DFT results

With r²SCAN+rVV10, we obtain for a T-phase (P4mm) PbTiO3 (001) layer between two grounded Cr (001) contacts (16 cation planes thick, ending in TiO2 below and PbO above, bcc Cr strained to fit the film, abrupt single-domain model, polarized away from the top interface, at the interface that the polarization points toward) (remark: not checked against measurements) a number of contacts from film O to electrode Cr, normalized by interface area of 13.3 per nm², a shortest O(film)–Cr(electrode) distance of 1.94 angstrom, an average contact length d_avg from oxygen in the film to chromium in the electrode of 1.94 angstrom, a number of contacts from film Ti to electrode Cr, normalized by interface area of 33.2 per nm², a shortest Ti(film)–Cr(electrode) distance of 2.62 angstrom and an average contact length d_avg from titanium in the film to chromium in the electrode of 2.72 angstrom.